Calculated properties

- tetragonal Pd₂BaSb₂ in P4/nmm, lead substitutional on antimony (PbSb) (4-fold site), 1 out of 12: PET-OMat-S (machine-learned potential) substitution energy 0.55 eV
- Pd2Ge in P31m, Ag substituting for Ge (site 2 of 2), 1 in 9: MACE-MPA-0 (machine-learned potential) substitution energy 1.55 eV
- Pd, arsenic on a lattice site (AsPd), 1 out of 27: r²SCAN substitution energy -1.19 eV
- tetragonal Hf₂Ge in I4/mcm, potassium substitutional on hafnium (KHf), 1 out of 16: PET-OMat-S (machine-learned potential) substitution energy 4.62 eV
- tetragonal PdRuSc₂ in P4/mmm, niobium substitutional on scandium (NbSc), 1 out of 16: HSE06 substitution energy 1.23 eV
- FePt3Ni12 in Fmmm, Mn substituting for Ni (next to 8 Ni and 4 Pt), 1 in 24: r²SCAN substitution energy -0.78 eV
- rhombohedral InZn₃ScO₆ in R3m, gold substitutional on zinc (AuZn) (site 3 of 3), 1 out of 9: r2SCAN+D3(BJ) substitution energy 4.68 eV
- orthorhombic SeO₂ in Pmc2₁, gold substitutional on selenium (AuSe) (site 2 of 2), 1 out of 8: rVV10 substitution energy 3.41 eV
- Zn3Ga2Ge3N8 in Cmm2, In substituting for Ge (site 2 of 2), 1 in 6: PBEsol substitution energy 1.40 eV
- tetragonal CuPd₄ in I4/mmm, silver substitutional on copper (AgCu), 1 out of 5: r²SCAN substitution energy 0.43 eV
- cubic Co₄MnY in F-43m, rhenium substitutional on manganese (ReMn), 1 out of 4: HSE06 substitution energy 1.42 eV
- monoclinic IrLaO₄ in P2₁/c, ruthenium substitutional on iridium (RuIr), 1 out of 4: N12 (remark: doubtful: it includes the strain energy of another functional's geometry) substitution energy -0.79 eV
- orthorhombic Ba₄B₂N₄O in Cmce, gallium substitutional on boron (GaB), 1 out of 8: r2SCAN+rVV10 (remark: doubtful: it includes the strain energy of another functional's geometry) substitution energy 3.89 eV
- tetragonal Sn₃Pd₁₂Nb in P4/mmm, antimony substitutional on tin (SbSn) (site 2 of 2), 1 out of 6: PET-OMat-S (machine-learned potential) substitution energy 0.60 eV
- monoclinic Al₅AgCoRu₃ in Cm, palladium substitutional on ruthenium (PdRu) (next to 1 Ag, 7 Al, 2 Co and 4 Ru), 1 out of 9: r2SCAN+rVV10 (remark: doubtful: it includes the strain energy of another functional's geometry) substitution energy 0.22 eV
- D022 Al₃Ta, palladium substitutional on aluminum (PdAl) (site 2 of 2), 1 out of 27: optB86b-vdW (remark: doubtful: it includes the strain energy of another functional's geometry) substitution energy -0.45 eV